Calculated properties

Within LC-ωPBE-D3(BJ)/SMD//B3LYP-D4, the aqueous reaction Si(CH3)2(OSiH3)(CH=CH2) + H2O → Si(OH)(CH3)2(CH=CH2) + SiH3(OH) (un-ionized molecules at 1 M in pure water, without explicit solvation) (remark: checked against only a few measurements) is found to have a Gibbs free energy of reaction at 25 °C of 11.2 kJ/mol.

the reaction HF + GeF(OH)₂(GeH₃) → GeH₄ + GeF₂(OH)₂ in aqueous solution (un-ionized molecules at 1 M in pure water, without explicit solvation) was studied in ωB97M-V/C-PCM//B3LYP-D4 (remark: checked against only a few measurements), where its Gibbs free energy of reaction at 25 °C equals -21.0 kJ/mol.

the reaction HF + Ga(OH)₂(NHGaF(OH)(H₂O))(H₂O) → Ga(OH)₂(NH₂)(H₂O) + GaF₂(OH)(H₂O) in water (un-ionized molecules at 1 M in pure water, without explicit solvation) was studied in PBE0-D3(BJ)/SMD//B3LYP-D4 (remark: checked against only a few measurements; the continuum hydrates HF too weakly), where its Gibbs free energy of reaction at 25 °C equals -31.8 kJ/mol.